DFT results

compound, space group, case, method, remark, result, observed
yttrium niobate, C2/m, -, HSE06, -, theoretical Eg 4.96 eV, YNbO4 (C2/c): band gap = 4.1 eV
Ra2ZnSO6, Fm-3m, -, r2SCAN, doubtful: two programs disagree under PBEsol; without LO-TO splitting, highest optical phonon frequency at Γ 611 cm^-1, -
AlRuTa, P-62m, -, MS1, -, E_f -0.48 eV/atom, -
AuCuInZr, F-43m, -, PET-MAD-S 1.6 (machine-learned potential), -, bulk modulus 119 GPa, -
Br3ClHgRb2, Cm, -, RS-DDH, -, theoretical minimum vertical band gap 4.739 eV, -
Sc2PBi, P63/mmc, +1.5% biaxial strain in the (11-20) plane, r2SCAN, -, lattice strain perpendicular to the (11-20) planes -1.683 %, -
C2TaZr, R-3m, -, r2SCAN-L, -, mean atomic volume 12.0 Å^3/atom, -
Sb2Sc3Se, Immm, uniaxial strain ∥ [100]: -2.4%, r2SCAN, -, maximum distance from Se to its first-shell neighbors 2.891 angstrom; mean transverse strain ε_trans 0.669 %, -